Simulation summary

We ran PBEsol on HSE06 geometries on the C_Si-Mg_Si complex in low quartz (SiO₂) (charge -1, spin 1/2, about C1 symmetry, nucleus: Si with 4 O at 1.56 to 1.65 Å, 4.66 Å from the atom with the most spin) and found that its net spin within the atom's Voronoi cell is 0.002 electrons.